[AM05] Si3C (space group R-3m), substitutional boron impurity at the carbon site, 1 of 8 replaced (remark: doubtful: it includes the strain energy of another functional's geometry): substitution energy = -0.89 eV
[PET-OMat-S (machine-learned potential)] ordered Si1.5Ge0.5C (space group Pm), substitutional arsenic impurity at the germanium site (site 1 of 2), 1 of 4 replaced: substitution energy = 0.04 eV
[r2SCAN+rVV10] HfTaS3Se (space group P3m1), substitutional yttrium impurity at the hafnium site, 1 of 4 replaced: substitution energy = 0.28 eV
[MACE-MPA-0 (machine-learned potential)] Al2NP (space group P3m1), Zn substituting for Al (3-fold site), 1 in 18: substitution energy = 1.24 eV